{"compound": "PtPd2Cu9", "space_group": "P4/mmm", "method": "PET-OMat-S (machine-learned potential)", "lowest optical phonon at the zone centre (negative if imaginary) [cm⁻¹]": 74.10}
{"compound": "Cu₄Pb₄TeSSe₄", "space_group": "P-1, no. 2", "system": "(100) biaxial strain, ε = +2.4%", "method": "vdW-DF3-opt2", "remark": "doubtful: the gap is so narrow that the bands may be crossed or inverted", "calculated smallest direct gap [eV]": 0.220}
{"compound": "ZnIr₂Zr₂", "space_group": "P4/mbm, no. 127", "method": "LDA", "calculated band gap [eV]": 0.0}
{"compound": "Rh₅Co₃", "space_group": "P4/mmm, no. 123", "method": "BEEF-vdW", "density of states within about 0.2 eV of the Fermi level [states/eV per atom]": 1.525, "spin polarisation near the Fermi level [%]": -0.07, "largest spin moment on one atom [μB]": 1.589}